Simulation summary

Formula, Space group, Case, Theory, Remark, Change in unrelaxed cleavage energy per Rh atom with respect to the pristine crystal [eV], "Peak cohesive stress in unrelaxed cleavage, approximated by the stress at r2SCAN's peak-stress opening [GPa]", "Relative change in maximum cleavage stress with respect to the pristine crystal, estimated at the separation where the r²SCAN traction peaks [%]"
Ir, Fm-3m, "cleavage through a sheet of Rh on Ir sites in the (111) plane, 3.91 Rh atoms/nm² (1 per 4 primitive surface cells), charge-neutral supercell, cleaved between atomic layers 2.22 Å apart", RPBE on rescaled r2SCAN geometries, not checked against measurements, -0.01, 36.6, -1.8